{"formula": "Ca₂Pt₇AlAs₃", "sg": "I4̄m2, No. 119", "xc": "DFT-r2SCAN", "formation enthalpy [eV per atom]": -0.86}